DFT results

LDA run on Rb2LiVS4 in Fddd, (010) surface, 16.3 Å film finished: E_vac − E_VBM = 4.97 eV
rVV10 run on Mo3S5Te in Cm, freestanding sheet, 2-layer slab (remark: doubtful) finished: E_vac − E_VBM = 4.59 eV
r²SCAN run on Y2PtAs2(11-20) slab in P6_3mc, d_slab = 8.5 Å (remark: doubtful) finished: E_vac − E_VBM = 4.00 eV
rVV10 run on ordered Hf0.75Ti0.25SSe in Pm, freestanding sheet, 2-layer slab finished: E_vac − E_VBM = 5.85 eV
LDA run on Ca2CdAsBi(100) slab in Cmc2_1, d_slab = 8.9 Å finished: E_vac − E_VBM = 3.90 eV
HSE06 run on InBP2(11-20) slab in P3m1, d_slab = 3.6 Å finished: E_vac − E_VBM = 5.61 eV
HISS run on ordered Ga0.2Al0.8As0.4Sb0.6(100) slab in I-4m2, d_slab = 6.3 Å finished: E_vac − E_VBM = 5.47 eV
HSE06 run on CaGe2As2 in R-3m, sheet, 3 layers finished: E_vac − E_VBM = 3.76 eV
WC run on Ba2MgO3(001) slab in C2/c, d_slab = 18.7 Å finished: E_vac − E_VBM = 3.57 eV
HSE12 run on GeP in R3m, sheet, 1 layer finished: E_vac − E_VBM = 6.44 eV
HSE06 run on AgSbS2 in Pnma, (100) surface, 12.3 Å film finished: E_vac − E_VBM = 6.09 eV
r²SCAN run on LiAlTe2(110) slab in I-42d, d_slab = 11.2 Å finished: E_vac − E_VBM = 5.94 eV